## Si diffusing along the Σ7 (321) grain boundary with symmetric tilt about [-111] in face-centred cubic Ir
RPBE results
remark: the same calculation in r2SCAN missed its lab check
relative energy of substitutional Si, referenced to the most stable Si state there: 0.00 eV
excess energy of the Si_Ir–V_Ir defect complex over the most favorable Si state there: 1.01 eV
energy difference between the Si interstitial or interstitialcy and the most stable state of Si there: 0.21 eV